Computed values

Crystal & System & Method & Remark & Result \\
\hline
bare (0001) face of cobalt & reaction Mo(MeCp)(CO)2(NO) → C8H6MoNO3* + H* (by C-H scission; Mo(MeCp)(CO)2(NO) = dicarbonyl(methylcyclopentadienyl)(nitrosyl)molybdenum), 0.84 nm² cell & r²SCAN+rVV10 & other bonds change too & d$_{TS}$(C–H) of the bond cleaved in the reaction 1.64 Å; TS imaginary frequency (lower bound) 970 1/cm \\
bare (0001) face of ruthenium & reaction Ru(cymene)(chd) → C16H21Ru* + H* (by C-H scission; Ru(cymene)(chd) = (1,3-cyclohexadiene)(p-cymene)ruthenium), 1.01 nm² cell & r²SCAN+rVV10 & crowded by its periodic images & d$_{TS}$(C–H) of the bond cleaved in the reaction 1.29 Å; TS imaginary frequency (lower bound) 56 1/cm \\
bare (111) face of copper & reaction CoCp2 → C10H9Co* + H* (by C-H scission; CoCp2 = bis(cyclopentadienyl)cobalt), 0.88 nm² cell & r²SCAN+rVV10 & - & d$_{TS}$(C–H) of the bond cleaved in the reaction 1.60 Å; TS imaginary frequency (lower bound) 1164 1/cm; zero-point energy difference between the transition state and the separated reactants -0.12 eV \\
H-Si(100) surface (2×1, 1 H on each dimer atom) & etch step (*Si)2(*SiH)CH + HCl(g) → (*Si)(*SiH)CH2 + *SiCl (HCl breaking the C-Si back bond; C in place of the reacting Si atom), 1.18 nm² cell & r²SCAN+rVV10 & - & C-H distance at the transition state (a bond that the reaction forms) 1.26 Å; Si-Cl distance at the transition state (a bond that the reaction forms) 2.84 Å; scissile H–Cl bond length in the transition structure 1.79 Å; scissile C–Si bond length in the transition structure 2.32 Å; lower bound on the magnitude of the TS imaginary frequency 470 1/cm \\
bare (110) face of tungsten & reaction FC6H4NH2 → C6H5FN* + H* (by C-H scission), 1.13 nm² cell & r²SCAN+rVV10 & - & d$_{TS}$(C–H) of the bond cleaved in the reaction 1.64 Å; TS imaginary frequency (lower bound) 1176 1/cm \\
H/GaN(0001), with the reaction site excluded from the H coverage & reaction CH3* + H* → CH4(g) (recombinative desorption) at two neighbouring top atoms (In-CH3 and Ga-H), H on three top atoms in four, 1.05 nm² cell & r²SCAN+rVV10 & - & d(C–H) at the TS (bond formed) 1.34 Å; TS bond length of the In–C bond that is cleaved 2.39 Å; TS bond length of the Ga–H bond that is cleaved 2.01 Å; lower bound on ν$_{imag}$ at the transition state 1078 1/cm \\
bare (111) face of platinum & reaction Mo(C6H6)2 → C12H11Mo* + H* (by C-H scission), 1.07 nm² cell & r²SCAN+rVV10 & crowded by its periodic images; its electronic state is in doubt & d$_{TS}$(C–H) of the bond cleaved in the reaction 1.54 Å; TS imaginary frequency (lower bound) 872 1/cm; zero-point energy difference between the transition state and the separated reactants -0.21 eV \\
bare TiN(100) & reaction SiMe3(NEt2) → C7H18NSi* + H* (by C-H scission, on the surface's metal atoms; SiMe3(NEt2) = (diethylamino)trimethylsilane), 1.16 nm² cell & r²SCAN+rVV10 & - & d$_{TS}$(C–H) of the bond cleaved in the reaction 1.67 Å; TS imaginary frequency (lower bound) 933 1/cm; zero-point energy difference between the transition state and the separated reactants -0.16 eV \\
Ir(111) surface, no adsorbates or surface termination groups & reaction Me* → CH2* + H* (ligand's decomposition on a metal; following CH4 → Me* + H), 1.02 nm² cell & r²SCAN+rVV10 & - & TS bond length of the C–H bond that is cleaved 1.52 Å; lower bound on ν$_{imag}$ at the transition state 735 1/cm \\
otherwise Cl-terminated Si(001)-(2×1) & reaction CH3* + H* → CH4(g) (recombinative desorption) at the two atoms of one dimer (Ge-CH3 and Ge-H), 2.36 nm² cell & r²SCAN+rVV10 & - & TS bond length of the new C-H bond 1.48 Å; TS bond length of the scissile Ge-C bond 2.18 Å; TS bond length of the scissile Ge-H bond 1.95 Å; lower bound on the magnitude of the TS imaginary frequency 1317 1/cm \\
bare C54-TiSi2(001) & reaction BuSH → C4H9S* + H* (by C-H scission; BuSH = butanethiol), 1.57 nm² cell & r²SCAN+rVV10 & other bonds change too; the slab has a lower form & d$_{TS}$(C–H) of the bond cleaved in the reaction 1.61 Å; TS imaginary frequency (lower bound) 916 1/cm \\